First-principles data

r²SCAN predicts that silicon(IV) oxide (SiO2) (P3121) (α-quartz structure, in uniaxial strain normal to (11-20), lateral lattice held) has a σ_true at 34.5% tensile strain of 25.4 GPa and a σ_true at 36% tensile strain of 19.4 GPa. PBEsol ΔSCF on r²SCAN+rVV10 geometries predicts that a C atom (bonded to O and Co; one of 2 alike) of intact adsorbed CoCp(CO)2 on unpassivated silicon (100) in the p(2×2) tilted-dimer structure (coverage 0.85 per nm²) (remark: its lab check passed, but had no case like this; partly dissociated, with a bond stretched by over 18%; less sure, as electrons probably drifted into a level that the hole pulls down) has a C 1s BE (vs. E_vac of the adsorbate-free surface, one-point calibration to experiment) of 292.21 eV. RPBE ΔSCF on r²SCAN+rVV10 geometries predicts that a surface Cu atom (bonded to 9 Cu, and to O of the adsorbate; 0.1 Å above the adsorbate-free surface's top heavy atom; one of 2 alike) beside intact adsorbed NO2 on pristine Cu(111) (coverage 1.14 per nm²) has a Cu 2p3/2 core-level binding energy relative to EF (calibrated against one experimental peak) of 932.54 eV and a binding energy offset of the copper 2p3/2 photoemission peak from the substrate's own peak of -0.28 eV. ωB97M-V//ωB97X-D3(BJ) predicts that the gas-phase reaction between MoOF4 and N2H4 yielding the addition product Mo(NH2NH)(OH)F4 (remark: not checked against measurements) has an enthalpy of reaction at 298 K of -3.6 kJ mol⁻¹, a ΔGr at 1 bar and 100 °C of 60.7 kJ mol⁻¹, a ΔGr at 1 bar and 200 °C of 77.6 kJ mol⁻¹, a ΔGr at 1 bar and 300 °C of 94.3 kJ mol⁻¹ and a ΔGr at 1 bar and 400 °C of 110.6 kJ mol⁻¹. r²SCAN+rVV10 gives a single Ta adatom on hydroxylated α-Al2O3(0001), with 15.3 bridging OH per nm² (unreacted with the surface) (remark: this method missed its lab check; rests on an intact structure that is metastable against reacting with the surface) a −E_ads, relative to the free atom (positive for stable adsorption) of 1.50 eV. binary-encounter-Bethe (BEB) theory on Hartree-Fock orbitals with an ωB97M-V threshold predicts that gaseous SH(OMe) (name: hydrido(methoxo)sulfur) (remark: not checked against measurements) has a total ionisation cross section σ_ion for 10 eV electrons of 0.0687 Å², a total ionisation cross section σ_ion for 12 eV electrons of 0.413 Å², a total ionisation cross section σ_ion for 15 eV electrons of 1.15 Å², a total ionisation cross section σ_ion for 20 eV electrons of 2.72 Å², a total ionisation cross section σ_ion for 30 eV electrons of 5.23 Å² and a total ionisation cross section σ_ion for 50 eV electrons of 7.42 Å². RPBE ΔSCF on r²SCAN+rVV10 geometries predicts that a surface Si atom (bonded to 2 Ni and Si, and to 2 O of the adsorbate; 0.3 Å above the adsorbate-free surface's top heavy atom) beside reacted O3 (split into O (on Si) and 2 × O (on Ni and Si)) on clean NiSi(010) slab (Miller indices referred to the Pnma cell with b shortest) (coverage 0.89 per nm²) (remark: its lab check passed, but had no case like this; the thin slab distorts; the surface is metastable, as it has a lower form; other products may be lower) has a Si 2p3/2 core-level binding energy relative to EF (calibrated against one experimental peak) of 100.69 eV and a binding energy offset of the silicon 2p3/2 photoemission peak from the substrate's own peak of 1.01 eV. HSE predicts that a pair made of a Mg-on-Si substitution and H at an interstitial site in beta-trisilicon tetranitride (charge 0, spin 1/2, about Cs symmetry, nucleus: Si with 4 N at 1.72 to 1.74 Å, 1.74 Å from the atom with the most spin) (remark: the isotropic part lacks core polarization) has a ²⁹Si HFC Axx (principal value of smallest magnitude) of 27.0 MHz, a median-magnitude eigenvalue of A(²⁹Si) of 27.5 MHz and a silicon-29 hyperfine interaction along the principal axis of strongest coupling of 27.8 MHz. ωB97M-V//ωB97X-D3(BJ) predicts that the gas-phase dissociative electron attachment e⁻ + GeH2(iPr) → GeH2 + iPr⁻ (remark: not checked against measurements) has a thermochemical threshold Eth(0 K) of 2.08 eV. scalar-relativistic r²SCAN predicts that an isolated pair of neutral Cl and Pt atoms (lowest electronic state found, positive if the Pt end is positive) has a μ at 0.7 Å separation of -1.10 D, a μ at 0.8 Å separation of 0.47 D, a μ at 0.9 Å separation of 1.19 D, a μ at 1 Å separation of 0.30 D, a μ at 1.1 Å separation of 0.94 D and a μ at 1.2 Å separation of 1.23 D. HISS gives a C-on-O substitution in monoclinic hafnium dioxide (on the O site with 3 Hf neighbours at a mean 2.08 Å, net spin 0 μB at charge +4 and 1 μB at charge +3, in a metastable form at charge +3) (remark: it has rearranged away from the named sites; the host also self-traps holes; such values missed their lab check) a photoluminescence linewidth at 0 K for recombination of a valence-band hole with the defect in charge state +3 of 0.67 eV. r²SCAN+rVV10 predicts that Ca-doped tetragonal (P42/nmc) Hf0.5Zr0.5O2 with Ca on 6.25% of cation sites and compensating vacancies on 3.12% of O sites (stress-free, one quasi-random Hf15Zr15Ca2O62 cell) (remark: the tetragonal cell is distorted, and is tetragonal only on average) has an average effective coordination number of O of 3.5 and an average bond length lav of O of 2.149 Å.